Computed values

Task: estimate the DFT-PBEsol result for bcc Mo asymmetric Σ75 (3 -4 0)/(2 -11 10) GB, 52.2° misorientation, with interstitial H (site ranked 3 of 210 by stability with a machine-learned interatomic potential (1 = most stable), 0.67 solute atoms/nm²) (remark: not checked against measurements).
Answer: E_seg relative to the most stable site in bulk Mo (negative if bound) -0.93 eV